r²SCAN+rVV10 gives a surface N atom (bonded to 3 Ga, and to Al of the adsorbate; 0.2 Å above the adsorbate-free surface's top heavy atom; one of 2 alike) beside reacted AlMe2Cl (split into CH3AlCl (on Ga and N) and CH3 (on Ga)) on bare GaN(10-10) surface (surface coverage 1.01 nm⁻²) (remark: other products may be lower) a shortest N–Ga bond of 1.94 Å, a max. N-Ga bond distance of 2.02 Å and a N(surface)-Al(adsorbate) bond distance of 1.96 Å.